Calculated properties

Task: estimate the r2SCAN + T-matrix and Boltzmann transport result for a Bi substitutional on Si in 4H-SiC (4H polytype, Si(h) site, q = +1, no phonon-carrier scattering, defect concentration 1×10²⁰ cm⁻³) (remark: this method missed its lab check on dopants that give free carriers; the defect's scattering is probably a little low).
Answer: mean phonon relaxation rate due to defect scattering at 2 THz 6.5 ns⁻¹, mean phonon relaxation rate due to defect scattering at 3 THz 190 ns⁻¹, mean phonon relaxation rate due to defect scattering at 4 THz 600 ns⁻¹, mean phonon relaxation rate due to defect scattering at 6 THz 81 ns⁻¹, mean phonon relaxation rate due to defect scattering at 8 THz 64 ns⁻¹ and mean phonon relaxation rate due to defect scattering at 12 THz 74 ns⁻¹